According to HSE06, KSb(SO4)2 [P21/c] has a computed smallest direct gap of 6.06 eV, a computed band gap with SOC of 5.93 eV and a computed direct gap E_g,dir with spin-orbit coupling included of 5.99 eV.
According to r²SCAN, Cs2RbScF6 [Fm-3m] has a mean Cs Bader volume of 36.6 Å³, a mean Rb Bader volume of 23.6 Å³, a mean Sc Bader volume of 8.0 Å³ and a mean F Bader volume of 16.8 Å³.
At the r²SCAN level, SrAc2H4S2 [#139] shows a centroid of the occupied S 3p PDOS (E_VBM = 0) of -1.94 eV.
According to r2SCAN+rVV10, Cs2HgCl [#63] has a hyperbolic bandwidth of 1.02 eV and an average interband ε₂ between 800 and 2500 nm of 3.2.
At the r2SCAN+rVV10 level, CsPdUS3 [#63] shows a modulus of the U atomic spin moment with SO coupling of 1.27 μ_B.
At the r2SCAN+rVV10 level, C9H15N9OZn [#9] shows an electric field gradient V_zz at Zn of 4.25 ×10²¹ V/m², a Zn quadrupolar asymmetry parameter η_Q of 0.97, an unsigned quadrupole coupling constant (QCC) of Zn of 12.5 MHz, a highest-frequency Zn NQR line of 3.34 MHz, an electric field gradient V_zz at O of -12.7 ×10²¹ V/m² and an O quadrupolar asymmetry parameter η_Q of 0.61.
At the r²SCAN level, MgMn4P2 [#65] shows a Mn 3d contribution to N(E_F) in states per eV per Mn atom of 0.38 and a P 3p contribution to N(E_F) in states per eV per P atom of 0.047.
At the r²SCAN level, NiSnAs [Pmn21] shows a minimum nickel–arsenic bond distance d_min of 2.35 Å and a minimum nickel–tin bond distance d_min of 2.57 Å.
At the r²SCAN level, Na2HoMoO4(PO4) [#73] (remark: 4f levels left out) shows a band-gap shift per unit pressure of 8.1 meV/GPa, a computed change in band gap per unit volumetric strain of -0.53 eV, a computed change in the smallest direct energy gap per unit volumetric strain of -0.53 eV and a bulk modulus (K) of 65.0 GPa.
According to r²SCAN, Li2USeS2 [#12] has a plasma frequency ω_p of 0.35 eV, a square root of the mean-square Fermi velocity of 1.15 ×10⁵ m/s, an electrical resistivity times electron MFP of 520 ×10⁻¹⁶ Ω m², a plasma frequency along the direction where it is lowest of 0.16 eV, a maximum Drude plasma frequency of 0.53 eV and a ρλ along the most favorable axis of 250 ×10⁻¹⁶ Ω m².
At the r²SCAN level, titanite-type CaGe2O5 [C2/c] (remark: elastically unstable) shows an elastic stiffness constant C46 of 47.6 GPa.
According to r²SCAN, WFeNiIr [#119] has an ε_2 at 3 eV excluding the intraband (Drude) term of 28 and an ε_2 at 5 eV excluding the intraband (Drude) term of 11.